According to optB88-vdW, Cu2CoPbSe4 (space group Fmm2) has an electronic density of states near the Fermi level (within about 0.4 eV) of 0.599 states/eV per atom, a degree of spin polarisation around EF of -3.67 % and a maximum site-projected spin moment of 1.497 μ_B.
According to GGA-PBEsol, a neutral Ca vacancy (next to 6 Ge) in CaInGe (space group P63/mmc) (36-atom cell) has an electronic density of states near the Fermi level (within about 0.4 eV) of 0.182 states/eV per atom.
At the HSE level, an arsenic-on-phosphorus substitution (As_{P}) in Ba5SbP2 (space group Fmmm) (1 of 8 replaced) shows an electronic density of states near the Fermi level (within about 0.4 eV) of 0.431 states/eV per atom.
According to r²SCAN-L, the Ru-Ni-Al compound RuNiAl2 (space group P4/mmm) has an electronic density of states near the Fermi level (within about 0.4 eV) of 0.273 states/eV per atom.
At the r²SCAN level, the Mg-Hf-In compound MgHf2In3 (space group Cmmm) shows an electronic density of states near the Fermi level (within about 0.4 eV) of 0.345 states/eV per atom.
At the vdW-DF-cx level, ZrIrSn (space group P-62c) shows an electronic density of states near the Fermi level (within about 0.4 eV) of 0.384 states/eV per atom.
According to LDA, a phosphorus-on-bismuth substitution (P_{Bi}) in In-Bi compound InBi (space group P4/nmm) (1 of 16 replaced) has an electronic density of states near the Fermi level (within about 0.4 eV) of 0.355 states/eV per atom.
According to r²SCAN+D3(BJ), a zinc-on-niobium substitution (Zn_{Nb}) (site 1 of 2) in niobium selenide (NbSe2) (space group P63/mmc) (1 of 12 replaced) has an electronic density of states near the Fermi level (within about 0.4 eV) of 0.569 states/eV per atom.
At the BEEF-vdW level, 1T-VSe2 (space group P-3m1) shows an electronic density of states near the Fermi level (within about 0.4 eV) of 0.711 states/eV per atom, a degree of spin polarisation around EF of 41.19 % and a maximum site-projected spin moment of 0.991 μ_B.
At the r²SCAN+SOC level, the Cu-Pd-Ag compound CuPd7Ag10 (space group P1) (two solute atoms far from each other) shows an electronic density of states near the Fermi level (within about 0.4 eV) of 0.334 states/eV per atom.
At the GGA-PBEsol level, the Hf-Au compound Hf3Au4 (space group I4/mmm) shows an electronic density of states near the Fermi level (within about 0.4 eV) of 0.455 states/eV per atom.
At the r²SCAN+D3(BJ) level, a neutral V-on-Au antisite in VPd2Au2 (space group I4/mmm) (25-atom cell) shows an electronic density of states near the Fermi level (within about 0.4 eV) of 0.678 states/eV per atom, a degree of spin polarisation around EF of 25.53 %, a cell spin magnetic moment of 12.58 μ_B and a maximum site-projected spin moment of 2.367 μ_B.
According to optB88-vdW, a lanthanum-on-scandium substitution (La_{Sc}) in Sc2AsS (space group R-3m) (1 of 14 replaced) has an electronic density of states near the Fermi level (within about 0.4 eV) of 0.418 states/eV per atom.
According to SCAN+rVV10, a neutral Cu vacancy (site 1 of 5) in LaCu10In (space group Pmmm) (24-atom cell) has an electronic density of states near the Fermi level (within about 0.4 eV) of 0.391 states/eV per atom.
According to GGA-PBEsol, neutral aluminum on the iron site (Al_{Fe}) (site 4 of 4) in Ta-Nb-Fe-Al compound TaNb2Fe8Al (space group P3m1) (36-atom supercell) has an electronic density of states near the Fermi level (within about 0.4 eV) of 1.172 states/eV per atom, a degree of spin polarisation around EF of -2.30 %, a cell spin magnetic moment of 14.2 μ_B and a maximum site-projected spin moment of 1.161 μ_B.
According to HSE, Ga substituting for Al (site 4 of 7) in WAl4 (space group Cm) (1 in 24) has an electronic density of states near the Fermi level (within about 0.4 eV) of 0.250 states/eV per atom.
According to HSE12s, tungsten molybdenum carbide (WMo5C3) (space group Cm) has an electronic density of states near the Fermi level (within about 0.4 eV) of 0.436 states/eV per atom.
At the r²SCAN+D3(BJ) level, a neutral oxygen vacancy defect (Vac_{O}) in barium bismuth oxide (Ba5Bi3O) (space group Fmmm) (36-atom supercell) shows an electronic density of states near the Fermi level (within about 0.4 eV) of 0.216 states/eV per atom.
At the r²SCAN+SOC level, a neutral indium vacancy defect (Vac_{In}) (next to 2 In, 6 Ni and 1 Sn) in Ni-In-Sn compound Ni2InSn (space group Pmm2) (24-atom supercell) shows an electronic density of states near the Fermi level (within about 0.4 eV) of 0.527 states/eV per atom.
At the r²SCAN level, a neutral silver vacancy defect (Vac_{Ag}) in palladium silver thallium chloride (PdAgTl2Cl6) (space group Fm-3m) (40-atom supercell) (remark: doubtful) shows an electronic density of states near the Fermi level (within about 0.4 eV) of 0.204 states/eV per atom.
According to HSE, a neutral Sb-on-Ge antisite in Au4GeSb3 (space group Pm-3m) (32-atom cell) has an electronic density of states near the Fermi level (within about 0.4 eV) of 0.395 states/eV per atom.
At the r²SCAN+SOC level, a lutetium-on-yttrium substitution (Lu_{Y}) in Y-Cu compound YCu4 (space group I4/mmm) (16.7% Lu doping) shows an electronic density of states near the Fermi level (within about 0.4 eV) of 0.433 states/eV per atom.
According to HSE, Sc4Ta2BC3 (space group P1) has an electronic density of states near the Fermi level (within about 0.4 eV) of 0.303 states/eV per atom and a ΔH_mix relative to Sc2TaC2 (C2/c) and Sc2TaB2 (C2/c) of -5.564 meV per atom.
According to GGA-PBEsol, neutral strontium on the barium site (Sr_{Ba}) (next to 1 Ba, 12 Mg and 3 Sr) in ordered Ba0.75Sr0.25Mg2 (space group P3m1) (36-atom supercell) has an electronic density of states near the Fermi level (within about 0.4 eV) of 0.818 states/eV per atom.